Within transition-state theory on HSE06-D3(BJ)//r2SCAN+rVV10, the reaction O-H* + HfCp(NMe2)3 → O-Hf(C5H5)(NMe2)2* + HNMe2 (HfCp(NMe2)3 = (cyclopentadienyl)tris(dimethylamido)hafnium) at a full inhibitor layer of methanesulfonic acid (bound by MeSO3H + OH* → CH3SO3* + H2O; 3.4 per nm²), less one molecule per cell, on a-SiO₂ with a surface OH coverage of 4.1 per nm² (1.45 nm² cell, gas at 10 Pa) (remark: not checked against measurements; an unconfirmed saddle; one patch of a glass that a learned potential made; the slab has a lower form; with estimated vibrations) is found to have an Ea(from adsorbed state, 250 °C) in the Arrhenius rate law of 0.71 eV, a log10 of the rate constant from the adsorbed state in s⁻¹ at 250 °C of 2.5 and a log10 γ (γ = reaction probability per collision) at 250 °C of -9.3.